First-principles data

compound & space group & case & functional & result \\
\hline
Cs$_{3}$ZnCl$_{5}$ & I4/mcm & -3% axial strain in the [110] direction & PBEsol & energy relative to the unstrained cell 1.982 meV/atom; uniaxial stress, positive in tension -0.573 GPa \\
Mo$_{2}$SSe$_{3}$ & - & two-dimensional crystal, under an in-plane biaxial strain of +2.25% & CHGNet 0.3.0 (machine-learned potential) & energy relative to the unstrained cell 12.40 meV/atom; mean in-plane stress, positive in tension 2.644 N/m \\